Computed values

At the HSEsol level, the (010) surface of LiP in P21/c (4.9 Å film) shows a calculated E_g of 0.40 eV. At the HSE06 level, a nanosheet of PbAt₂ in P6₃mc (4 layers) shows a calculated E_g of 2.25 eV. At the PBEsol+DMFT level, a V₂CoNi₂Si₄(112̄0) slab in P3m1 (3.8 Å film) shows a calculated E_g of 0.00 eV. According to PBEsol+DMFT, a nanosheet of CrPS₃Te in C2/m (2 layers) has a calculated E_g of 1.25 eV. According to HSE03, the (010) surface of PdNiSn4 in P21/c (3.5 Å film) has a calculated E_g of 0.00 eV. According to HISS, the (010) surface of Sr2Ag2ZrS5 in C2/m (3.9 Å film) has a calculated E_g of 4.30 eV. At the rMS-RPBEl level, TiMoAg3Al3 in Pmmm shows a calculated E_g of 0.00 eV. At the LDA level, CdHg₆SeTe₂S₄ in Cm shows a calculated E_g of 0.00 eV.